breakdown of RhCl(CO)<sub>2</sub>* into RhCl(CO)* and CO* on an Rh(111) surface carrying a preadsorbed Si layer of 9.9 atoms per nm², in-plane cell area 1.01 nm²
functional: RPBE//rev-vdW-DF2
remark: a pose with a barely broken bond is lower; an adsorbed state may be short-lived; it may split as it lands
activation barrier from the adsorbed reactant: 0.05 eV

the reaction Ru(CO)2* → Ru(CO)* + CO* on Ru(0001) precovered with 7.9 CO per nm², 1.02 nm² cell
functional: optB88-vdW//rev-vdW-DF2
remark: the same calculation in rev-vdW-DF2 missed its lab check on clean surfaces' barriers; an adsorbed state may be short-lived; the barrier may be too high, as the path starts above the reactants' lowest state
activation barrier from the adsorbed reactant: 0.99 eV
reverse activation barrier from the separately adsorbed products: 0.66 eV

elementary step *HF → *F + *H on Ir(211)
functional: rev-vdW-DF2
remark: this method missed its lab check
activation barrier from the adsorbed reactant: 0.32 eV
energy of the transition state relative to the gas-phase reactant: 0.04 eV

the reaction CH2C(O)CHC(CH2)O* → CH2C(O)CHC(CH)O* + H* on Mo(111)
functional: optB88-vdW//rev-vdW-DF2
remark: the same calculation in rev-vdW-DF2 missed its lab check
activation barrier from the adsorbed reactant: 1.01 eV

elementary step CH<sub>3</sub>CC* → CH<sub>2</sub>CC* + H* on the Ni-terminated (100) surface of δ-Ni<sub>2</sub>Si (axes b < a < c)
functional: RPBE//rev-vdW-DF2
activation barrier from the adsorbed reactant: 1.25 eV

HBr(a) → Br(a) + H(a) step on a hexagonal MoSi<sub>2</sub>(10-11) slab terminated by Si
functional: r²SCAN+rVV10//rev-vdW-DF2
remark: the same calculation in rev-vdW-DF2 missed its lab check
activation barrier from the adsorbed reactant: 0.05 eV
energy of the transition state relative to the gas-phase reactant: -0.24 eV

reaction Ti(N(CH3)2)2Cl2* → Ti(N(CH3)2)2Cl* + Cl* on N/Ti-terminated TiN(100)
functional: optB88-vdW//rev-vdW-DF2
remark: the same calculation in rev-vdW-DF2 missed its lab check
activation barrier from the adsorbed reactant: 1.12 eV
energy of the transition state relative to the gas-phase reactant: -2.51 eV

CNH<sub>2</sub>(ads) → CNH(ads) + H(ads) on Si-terminated NiSi<sub>2</sub>(111)
functional: RPBE//rev-vdW-DF2
activation barrier from the adsorbed reactant: 0.93 eV

cyclo[C(CCH<sub>2</sub>)CCHCHCH]* → cyclo[C(CCH)CCHCHCH]* + H* on Al/Ni-terminated NiAl(110)
functional: rev-vdW-DF2
remark: this method missed its lab check
activation barrier from the adsorbed reactant: 1.01 eV

the reaction Co(CH3N(CH3)CH2CHN(CH3)CH3)Cl2* → CoCl2* + CH3N(CH3)CH2CHN(CH3)CH3* on Al/Co-terminated CoAl(110)
functional: r²SCAN+rVV10//rev-vdW-DF2
remark: the same calculation in rev-vdW-DF2 missed its lab check; the energy of spin polarization is rev-vdW-DF2's; the barrier may be far too high, as the path may not begin at the reactant's lowest pose; the slab's lower magnetic state isn't used
activation barrier from the adsorbed reactant: 1.05 eV

reaction Mo((CH3)3CN)2(N(CH3)2)2(NH3)* → Mo((CH3)3CN)2(N(CH3)2)2* + NH3* on Mo/N-terminated β-Mo2N(001)
functional: r²SCAN+rVV10//rev-vdW-DF2
remark: the same calculation in rev-vdW-DF2 missed its lab check; the program warned about an electronic state
activation barrier from the adsorbed reactant: 0.55 eV

the reaction PF2* → PF* + F* on Si-terminated Mo3Si(110)
functional: optB88-vdW//rev-vdW-DF2
remark: the same calculation in rev-vdW-DF2 missed its lab check
activation barrier from the adsorbed reactant: 0.33 eV

the reaction HN(CH3)2* → N(CH3)2* + H* on Si-terminated C54-TiSi2(111)
functional: rev-vdW-DF2
remark: this method missed its lab check
activation barrier from the adsorbed reactant: 0.91 eV
energy of the transition state relative to the gas-phase reactant: -0.07 eV